## ilmenite NaSbO3, (11-20) face, 10.7 Å thick
optB88-vdW results
ionisation energy: 7.30 eV

## chalcopyrite CuGaSe2 (I-42d), (110) surface, 4.0 Å film
DFT-PBEsol results
ionisation energy: 5.61 eV

## vacancy-ordered double perovskite Cs2TeCl6 (Fm-3m, no. 225), (111) face, 12.5 Å thick
DFT-PBE results
ionisation energy: 6.15 eV

## AlCu2InO4 (P-3m1, no. 164), (11-20) face, 4.7 Å thick
DFT (r2SCAN) results
ionisation energy: 4.49 eV

## ordered Hf0.5Zr0.5O2 (Pmmn, no. 59), (100) face, 7.1 Å thick
DFT (LDA) results
ionisation energy: 6.03 eV

## InGaSeTe (Cm, no. 8), 2D slab, 2 layers thick
HSE06@PBE results
remark: doubtful
ionisation energy: 5.47 eV

## InY2AlN4 (P3m1, no. 156), (11-20) face, 7.2 Å thick
HSE06@PBE results
ionisation energy: 4.55 eV

## tetragonal ZrO2, (100) face, 10.8 Å thick
RPBE results
ionisation energy: 5.67 eV

## BaCO3 (Pnma, no. 62), (001) face, 17.8 Å thick
PBE+D3 results
ionisation energy: 4.08 eV

## CsCl-type RbI, (110) face, 18.5 Å thick
DFT-PBEsol results
ionisation energy: 4.98 eV
expt.: RbI (Fm-3m): ionisation energy 7.3 eV (photoemission threshold)

## Na2BrF (P4/mmm), (110) surface, 14.0 Å film
rSCAN results
ionisation energy: 6.87 eV

## BN (P-6m2, no. 187), 2D slab, 2 layers thick
hybrid DFT (HSE06) results
remark: doubtful
ionisation energy: 6.68 eV

## Sb2Te3 (Pnma, no. 62), 2D slab, 1-layer slab
r2SCAN+D3(BJ) results
ionisation energy: 4.94 eV

## ordered SnS0.5Se0.5 (R-3m, no. 166), (11-20) face, 4.2 Å thick
DFT (r2SCAN) results
ionisation energy: 5.05 eV

## Zn6As3BrCl2 (P31m), (10-10) surface, 18.5 Å film
DFT (r2SCAN) results
ionisation energy: 4.82 eV

## ZrTeSe, 2D slab
DFT-PBEsol results
ionisation energy: 5.07 eV

## InGaAsSb (R3m, no. 160), (11-20) face, 6.6 Å thick
PW91 results
ionisation energy: 4.81 eV

## InGaAlN3 (P21, no. 4), (001) face, 14.7 Å thick
DFT (r2SCAN) results
ionisation energy: 6.35 eV

## GeTe, sheet
DFT-PBEsol results
ionisation energy: 4.17 eV

## ordered SnS1.5Se0.5 (C2/m, no. 12), 2D slab, 2 layers thick
rev-vdW-DF2 results
ionisation energy: 6.31 eV

## ZrSnS4, (110) film, about 8 Å thick ({100} on the underlying cubic axes)
DFT-PBE results
ionisation energy: 6.17 eV

## KScBr4 (Cmmm, no. 65), (010) face, 21.2 Å thick
DFT-PBEsol results
ionisation energy: 6.44 eV

## R8 Sn, (11-20) face, 7.0 Å thick hydrogen-passivated film
DFT-PBEsol results
ionisation energy: 4.71 eV

## PbSnSe2 (R-3m, no. 166), (11-20) face, 8.5 Å thick
HSE06@PBE results
ionisation energy: 4.79 eV